Task: estimate the r²SCAN result for calcite-type scandium orthoborate in R$\bar{3}$c.
Answer: shear modulus 86 GPa and Young's modulus 222 GPa

Task: estimate the r²SCAN result for SnSb$_{4}$As$_{3}$ in R3m.
Answer: shear modulus 18 GPa and Young's modulus 47 GPa